{"formula": "gas-phase reaction Mo(N(CH3)2)4 + cyclo[NHSiH2NHSiH2] → Mo(NHSiH2NHSiH2N(CH3)2)(N(CH3)2)3", "case": "second reactant: a molecular model of a silazane ring of two Si; surface modeled: silicon nitride", "xc": "ωB97X-D3(BJ)", "bond length r(Mo–N) (reactant 1, reacting bond) [Å]": 1.93, "Mayer bond order of the reacting Mo-N bond in the first reactant": 0.96, "Hirshfeld partial charge on the Mo atom of the first reactant [e]": 0.64}